a-InGaZnO4 at a low density of 5.53 g/cm³, O atom (neighbours Ga at 1.93 Å (which has 4 O), Zn at 2.01 Å (4 O), Zn at 2.08 Å (4 O), In at 2.18 Å (5 O); 2.56 Å from the defect) at an O vacancy holding two H (charge 0; as two H on metals; the missing O was bonded to 3 In and 1 Ga; nearest metals Ga at 1.9 Å, In at 2.3 Å, In at 2.4 Å, In at 2.8 Å and Zn at 3.3 Å) by HSE06 on r2SCAN geometries (remark: such values missed their lab check; a learned potential made the glass; includes a lasting rearrangement of the glass; the sign means little, as η is near 1) -> ¹⁷O quadrupolar coupling constant C_Q -2.36 MHz, EFG asymmetry parameter η 0.95
interstitial H atom close to the interface of amorphous HfO2 with single-layer MoS2, monolayer MoS2, 0.4 Å from interface 2, O CN = 1 at q = +1, Hf CN = 1 at q = -1 by HSE06+D3(BJ) (remark: one site in one model; this method missed its lab check) -> Fermi-contact term A_iso for Mo-95, atom of highest spin density, q = 0 42.9 MHz
γ-InSe (R3m) with Br on 3.12% of the Se sites (5.3×10²⁰ cm⁻³), bulk layered crystal, periodic array of neutral dopants, site beside 3 In (in its layer's upper half, along z), at the undoped r2SCAN+rVV10 lattice, site symmetry 3m, no spin-orbit coupling by LAK on r2SCAN+rVV10 geometries (remark: not checked against measurements; another form is close in energy, and other methods may prefer it) -> doped-to-undoped band velocity ratio at the Fermi surface, corrected for supercell band folding 0.97, retained spectral weight (unfolded band, Fermi surface) 96 %, Br-projected weight of the band at E_F 2.3 %, host band weight on the substitution site before doping (at the Fermi surface) 1.2 %
reaction Co(acac)2(g) + 2/3 Si3H8(g) → CoSi2(s) + 6/5 CH2CCCCH2(g) + 4 CO(g) + 109/15 H2(g), acac: acetylacetonate by rev-vdW-DF2 (remark: this method missed its lab check, putting depositions too far uphill) -> electronic energy change of the reaction, ΔE 8.70 eV, ΔG at 200 °C with each gas at 1 bar 0.18 eV, ΔG at 300 °C with each gas at 1 bar -1.29 eV, ΔG at 400 °C with each gas at 1 bar -2.76 eV
Ir(hfac)(CO)2 adsorbed on Ir(211) precovered with 5.5 H per nm², 1.82 nm² cell, hfac: hexafluoroacetylacetonate by RPBE//rev-vdW-DF2 (remark: the same calculation in rev-vdW-DF2 missed its lab check on clean surfaces) -> E_ad (negative = bound) -0.20 eV
P21/c-phase Hf0.5Zr0.5O2 with 6.25% of the cation sites taken by Al and 3.12% of the anion sites taken by H, fully relaxed Hf15Zr15Al2O62H2 supercell, one special quasi-random structure by HSE06 on r2SCAN+rVV10 geometries (remark: not checked against measurements) -> ΔE relative to the polar Pca2_1 phase -58.0 meV per formula unit
amorphous HfSiO4, reaction Si-O + NH3 → Si-NH2 + H-O of one molecule with one Si-O bond, at one 1.62 Å bond picked as typical, with the attacked Si bonded to 4 O, and the leaving O to 2 Si at an angle of 138° to the bond, in the product by r2SCAN+rVV10 (remark: a learned potential made the glass; other bonds change too) -> net Bader charge of the silicon atom under attack 3.21 e, Bader charge q(O) of the leaving atom -1.45 e, Bader effective charge of the N atom originating from the molecule -1.66 e, net Bader charge on the transferring H 0.67 e
HZO in Pc, N interstitial, spin magnetic moments of 1 and 0 μB in charge states -2 and -3, respectively by HISS (remark: one charge is never the lowest (negative U); the same atoms are lower as another defect; the host also self-traps holes; such barriers missed their lab check, and real ones can be far lower) -> Marcus barrier height for hole trapping at the defect with charge -3 0.43 eV
magnesium oxide, Hf substituting for Mg, spin magnetic moments of 0 and 1 μB in charge states +2 and +1, respectively by HISS (remark: the carrier changes its orbital on the way; such barriers missed their lab check, and real ones can be far lower) -> activation barrier for capture of an electron at charge +2, Marcus model 0.01 eV
amorphous mixed oxide of indium, gallium and zinc in the atomic proportions 1:3:6, Ga atom (bonded to 4 O; 3.67 Å from the defect) at an O vacancy with one H 2.9 Å away (charge -1; as H on metal; the missing O was bonded to 1 Ga and 3 Zn; the metals nearest to the vacant site are Zn at 1.7 Å, Ga at 1.7 Å, Zn at 1.7 Å, Zn at 2.6 Å and Zn at 2.9 Å) by DFT-r2SCAN (remark: not checked against measurements; a learned potential made the glass; metals trap two of the electrons, and in HSE06 such forms are almost never as stable as charge +1; without the cell's charged background, about 0.2 eV higher per unit of positive charge; with the core hole its sign may differ) -> initial-state Ga 1s core-level binding energy shift relative to the Ga average in the defect-free film 0.10 eV, Ga 1s binding energy shift in the initial-state approximation, relative to the same atom without the defect -0.09 eV
hexagonal lanthanum oxide, Fe substituting for La, charge 0, spin 5/2, about C3v symmetry, nucleus: O with 1 Fe at 1.90 Å and 3 La at 2.51 to 2.59 Å, 1.9 Å from the atom with the most spin, mean of 3 alike by r2SCAN on HSE06 geometries (remark: in a test radical the isotropic part was over 25% off the all-electron value) -> isotropic ¹⁷O HFCC -11.8 MHz, anisotropic part b of the ¹⁷O hyperfine interaction (A∥ = a_iso + 2b) -1.20 MHz
surface reaction cyclo[C(CC)CCCHCH]* → CHCHC(CC)CC* over the Al/Ru-terminated (110) plane of RuAl by r2SCAN+rVV10//rev-vdW-DF2 (remark: the same calculation in rev-vdW-DF2 missed its lab check; the slab's lower magnetic state isn't used) -> transition-state energy relative to the adsorbed reactant 1.65 eV